Q: What does HSE06 (relaxed in HSE06) give for fluorine substituting for oxygen in amorphous gallium zinc oxide with Ga:Zn = 2:1 (mean across sites) (remark: a learned potential made the glass; not checked against measurements)?
A: The Fermi level, counted upwards from the conduction band minimum, at which the ion takes two electrons and parts into a neutral O vacancy and a distant ion (charge +1) is 0.10 eV.

Q: What does HSE give for the Cl_O defect in a-In-Ga-Zn-O with a cation ratio of In:Ga:Zn = 5:1:6 (O site, originally CN = 3 with r(O–In) = 2.14, 2.20, 2.21 Å) (remark: a learned potential made the glass; not checked against measurements; one site in one model; includes a lasting rearrangement of the glass)?
A: The Fermi level, counted upwards from the conduction band minimum, at which the ion takes two electrons and parts into a neutral O vacancy and a distant ion (charge +1) is 0.45 eV.

Task: estimate the r²SCAN result for the F_O defect in amorphous Ga2O3 (O site, originally CN = 3 with r(O–Ga) = 1.82, 1.84, 1.89 Å) (remark: a learned potential made the glass; not checked against measurements; one site in one model).
Answer: Fermi level, counted upwards from the conduction band minimum, at which the ion takes two electrons and parts into a neutral O vacancy and a distant ion (charge +1) 0.05 eV

Q: What does HISS give for the F_O defect in a-In-Ga-Zn-O with a cation ratio of In:Ga:Zn = 3:2:1 (original O-site coordination: 1 Ga + 2 In at 1.84, 2.08 and 2.11 Å, respectively) (remark: a learned potential made the glass; not checked against measurements; one site in one model)?
A: The Fermi level, counted upwards from the conduction band minimum, at which the ion takes two electrons and parts into a neutral O vacancy and a distant ion (charge +1) is 0.36 eV.

Task: estimate the HSE result for the Cl_O defect in amorphous InGaZnO4 (oxygen site, original nearest neighbors: Ga 1.82 Å, Zn 2.01 Å, In 2.11 Å) (remark: a learned potential made the glass; not checked against measurements; one site in one model).
Answer: Fermi level, counted upwards from the conduction band minimum, at which the ion takes two electrons and parts into a neutral O vacancy and a distant ion (charge +1) 0.37 eV

Task: estimate the HSE result for the F_O defect in a-In-Ga-Zn-O with a cation ratio of In:Ga:Zn = 1:1:2 (O site originally coordinated by Ga (1.83 Å) and three Zn (1.95, 1.97 and 2.05 Å)) (remark: a learned potential made the glass; not checked against measurements; one site in one model).
Answer: Fermi level, counted upwards from the conduction band minimum, at which the ion takes two electrons and parts into a neutral O vacancy and a distant ion (charge +1) 0.32 eV

Task: estimate the HSE result for chlorine substituting for oxygen in amorphous indium gallium oxide with In:Ga = 1:5 (O site, originally CN = 3 with r(O–Ga) = 1.84, 1.84, 1.92 Å) (remark: a learned potential made the glass; not checked against measurements; one site in one model; includes a lasting rearrangement of the glass).
Answer: Fermi level, counted upwards from the conduction band minimum, at which the ion takes two electrons and parts into a neutral O vacancy and a distant ion (charge +1) 0.32 eV

Q: What does DD-PBE0 give for Cl on O's site in amorphous In-Zn oxide (In:Zn = 1:3) (mean over sites) (remark: a learned potential made the glass; not checked against measurements; some of the neutral vacancies are shallow in r2SCAN, and may ionise in a larger cell)?
A: The Fermi level, counted upwards from the conduction band minimum, at which the ion takes two electrons and parts into a neutral O vacancy and a distant ion (charge +1) is 0.50 eV.